* WBrCl$_{3}$ in No. 2: HSE calculated band gap 1.16 eV
* Ba$_{12}$FeSi$_{3}$S$_{20}$ in No. 6: r2SCAN+rVV10 net magnetization 0.00 μB/atom
* BaAg2SnTe3Se in P1: r2SCAN+rVV10 effective electron mass at 16° to the c direction 0.25 m_0, m$_{e}$* (17° from [1$\bar{1}$0]) 0.39 m_0, m$_{e}$* (11° from [111]) 0.49 m_0
* LaCoPdSi$_{2}$ in No. 119: r²SCAN orbital-resolved DOS at E$_{F}$ for La 5d (eV⁻¹ per La atom) 0.53, orbital-resolved DOS at E$_{F}$ for La 4f (eV⁻¹ per La atom) 0.066, orbital-resolved DOS at E$_{F}$ for Co 3d (eV⁻¹ per Co atom) 0.53, orbital-resolved DOS at E$_{F}$ for Pd 4d (eV⁻¹ per Pd atom) 0.18, orbital-resolved DOS at E$_{F}$ for Si 3p (eV⁻¹ per Si atom) 0.24
* Pd$_{9}$PtAu$_{2}$ in No. 123: r²SCAN calculated band gap 0.00 eV
* V₂TbK₂RbO₈ in P-3m1, No. 164: r²SCAN B/G ratio 1.71, longitudinal wave velocity 4.80 km/s, transverse sound velocity 2.75 km/s, average acoustic velocity 3.05 km/s, Debye characteristic temperature 355 K, κ$_{min}$ 0.88 W/(m·K)
* KFe4HC13O13 in Cc: HSE calculated band gap 2.70 eV
* HfCuAl in No. 187: r²SCAN calculated band gap 0.00 eV